DFT results

We ran DFT (r2SCAN) on Ti4CdZn [P4/mmm] (no spin) and found that its ΔE_f is -0.12 eV/atom.